Q: What does HISS give for B on Si's site with added H near the interface of HfO2/SiO2 on Si0.75Ge0.25(001) strained to Si (3.1 Å into the Si0.75Ge0.25 from interface 1, the upper (001) face of Si0.75Ge0.25 against SiO2) (remark: one site in one model; one charge is only metastable; the same calculation in HSE06 missed its lab check)?
A: The transition level above valence band of Si0.75Ge0.25 (0/-1) is 1.21 eV.

Task: estimate the hybrid DFT (HSE06) result for a Ge vacancy near the SiO₂/Si₀.₇₅Ge₀.₂₅(001) interface (Si₀.₇₅Ge₀.₂₅ strained to Si) (2.1 Å into the Si0.75Ge0.25 from interface 1, at a site bonded to 1 Ge + 3 Si) (remark: one site in one model; one charge is only metastable; not converged with the cell's size; this method missed its lab check).
Answer: transition level above valence band of Si0.75Ge0.25 (+2/+1) -0.31 eV, transition level below conduction band of Si0.75Ge0.25 (+2/+1) 1.22 eV, transition level above valence band of amorphous SiO2 (+2/+1) 3.43 eV and transition level below conduction band of amorphous SiO2 (+2/+1) 4.04 eV

Task: estimate the HISS result for a Si vacancy near the interface of pseudomorphic Si0.75Ge0.25 on Si(001) (4.8 Å into the Si0.75Ge0.25 from interface 1, at a site bonded to 4 Si) (remark: one site in one model; a metastable level in HSE06; the defect moves or rebonds away from this site; includes a wider rearrangement of the stack; the same calculation in HSE06 missed its lab check).
Answer: transition level above valence band of Si0.75Ge0.25 (+1/0) 0.04 eV